Simulation summary

tetragonal rutile stannic oxide, point defect Fe_Sn, charge -1, spin 5/2, about D2h symmetry, nucleus: Sn with 6 O at 2.03 to 2.08 Å, 3.69 Å from the atom with the most spin, mean of 8 alike | PBEsol on HSE06 geometries (remark: the isotropic part lacks core polarization) | isotropic ¹¹⁹Sn hyperfine coupling constant A_iso: -32.4 MHz | anisotropic ¹¹⁹Sn hyperfine coupling constant b (A∥ = a + 2b): -1.35 MHz